DFT results

| formula | space group | system | method | ionization energy [eV] |
|---|---|---|---|---|
| (100)-oriented GaAlWO₆ surface | P4̄2₁m | 9.2 Å film | PBE0@PBE | 9.24 |